Simulation summary

[r2SCAN+rVV10, averaged at 300 K] K3Ag3Bi2 [R-3m, rhombohedral]: average hole effective mass = 0.82 m_e
[r2SCAN+rVV10] CsCuBr2 [P4/nmm]: mass density = 4.83 g/cm³, formation energy ΔEcp relative to the most competing phases = 49 meV atom⁻¹, energy of cohesion = 3.14 eV atom⁻¹
[isotropic Eliashberg theory in PBEsol] Nb6PtCd [Pm-3]: isotropic Migdal–Eliashberg critical temperature = 16.2 K
[DFT (r2SCAN)] BaC4O4 (barium squarate) [C2/m, monoclinic]: ΔHf = -1.3 eV atom⁻¹
[DFT (r2SCAN)] NaBiSe2 [C2/c, monoclinic]: ΔHf = -0.8 eV atom⁻¹
[DFT (r2SCAN)] BeB2Se4 [P4_2/m, tetragonal]: mass density = 2.90 g/cm³, formation energy ΔEcp relative to the most competing phases = 162 meV atom⁻¹, energy of cohesion = 4.01 eV atom⁻¹
[DFT (r2SCAN)] Ag2AlBS4 [I-4]: net magnetic moment μ = 0.0 Bohr magnetons per atom
[DFT (r2SCAN)] CaPb3F8 [Pm-3m]: ΔHf = -3.0 eV atom⁻¹
[hybrid DFT (HSE06)] BaPbBr3Cl [Pmc21]: theoretical bandgap = 3.9 eV
[DFT (r2SCAN)] MoO3 [P31c]: mass density = 3.94 g/cm³, formation energy ΔEcp relative to the most competing phases = 11 meV atom⁻¹, energy of cohesion = 5.60 eV atom⁻¹ [expt.: MoO3 (Pnma): density 4.632 g/cm³; MoO3 (rhombic, Pnma): cohesive energy 5.5367 eV per atom (0 K)]
[hybrid DFT (HSE06)] K2BeZnP2 [Pmmn, orthorhombic]: volume = 23 Å^3/atom
[Boltzmann equation in PET-MAD, on a structure that the potential relaxed and DFT didn't] La(CN2)F [Cmcm, orthorhombic], temperature: 300: directionally averaged lattice contribution to the thermal conductivity at 300 K (MLFF + BTE) = 2.61 W/(m·K), maximum directional lattice thermal conductivity κ_lat at T = 300 K (BTE with MLIP force constants) = 2.89 W/(m·K), lowest directional lattice thermal conductivity at 300 K from the Boltzmann transport equation with a machine-learning interatomic potential = 2.07 W/(m·K), anisotropy factor κ_lat(max)/κ_lat(min) at T = 300 K from the BTE with MLIP force constants = 1.40, isotopically pure mean κL at 300 K (MLIP, BTE) = 2.61 W/(m·K), MLIP-predicted mean relative line width of the phonon modes at 300 K from the Peierls-Boltzmann equation = 3.9 %
[anisotropic Eliashberg theory in PBEsol] Ti3N2H [R3m, rhombohedral]: superconducting critical temperature Tc (anisotropic Migdal–Eliashberg) = 1.4 K
[hybrid DFT (HSE06)] AuCl (aurous chloride) [I4_1/amd, tetragonal]: theoretical bandgap = 2.3 eV
[hybrid DFT (HSE06)] ZrNF (zirconium nitride fluoride) [P2_1/c, monoclinic]: ΔHf = -2.7 eV atom⁻¹
[DFT (r2SCAN)] BeTiO3 (beryllium titanate) [C2/m, monoclinic]: theoretical bandgap = 2.6 eV
[r2SCAN with independent particles and HSE06's gap, where absorption reaches 1 per μm] Sn2Ta2O7 [Cc] (remark: by direct transitions alone, 0.14 eV above the indirect gap): photon energy at which the absorption coefficient reaches 1 μm⁻¹ = 2.58 eV
[r2SCAN+rVV10] NbO2Cl (niobium dioxychloride) [P2_1/m, monoclinic]: net magnetic moment μ = 0.0 Bohr magnetons per atom
[hybrid DFT (HSE06)] BeP2 [I41/amd]: theoretical direct gap Eg^dir = 0.40 eV, mass density = 2.53 g/cm³, formation energy ΔEcp relative to the most competing phases = 63 meV atom⁻¹ [expt.: BeP2 (phase not stated): density 2.49 g/cm³]
[DFT-PBEsol] OsRhAs2 [Pmn2_1, orthorhombic]: net magnetic moment μ = 0.0 Bohr magnetons per atom
[DFT (r2SCAN)] As2P2S4 [C2/c, monoclinic]: theoretical Kane energy at the minimum direct band gap = 0.35 eV
[hybrid DFT (HSE06)] Li4MgP2 [R-3m, rhombohedral]: theoretical direct gap Eg^dir = 2.08 eV, mass density = 1.83 g/cm³
[DFT (r2SCAN)] cubic BaSnO3 [Pm-3m]: largest principal effective mass of holes = 1.94 m_e, energy separation to the next band at the valence band maximum = 0.00 eV, minimum direct CB1–CB2 splitting near the CBM = 3.92 eV, minimum VB1–VB2 splitting over states near the VBM = 0.00 eV, splitting between the spin-up and spin-down conduction band minima = 0.00 eV, abs(Ev↑ − Ev↓) = 0.00 eV
[vdW-DF-cx] Nb2CSb2 [R-3m, rhombohedral]: mass density = 7.59 g/cm³, formation energy ΔEcp relative to the most competing phases = 61 meV atom⁻¹, total DOS at the Fermi energy = 0.46 per eV per atom